DFT results

Si/Ce co-doped tetragonal Hf0.5Zr0.5O2 (P42/nmc) with 3.12% Si and 3.12% Ce on the cation sites, unstressed, disorder represented by a single Hf15Zr15SiCeO64 quasirandom cell; r²SCAN+rVV10 (remark: the tetragonal cell is distorted, and is tetragonal only on average); mean net Bader charge of Si 3.31 e; mean net Bader charge of Hf 2.73 e; mean net Bader charge of Zr 2.70 e; mean net Bader charge of Ce 2.42 e; mean net Bader charge of O -1.36 e
Hf0.75Zr0.25O2:Si (3.12 cat%) in the monoclinic P21/c phase, unstressed, disorder represented by a single Hf23Zr8SiO64 quasirandom cell; r²SCAN+rVV10; mean net Bader charge of Si 3.28 e; mean net Bader charge of Hf 2.72 e; mean net Bader charge of Zr 2.68 e; mean net Bader charge of O -1.36 e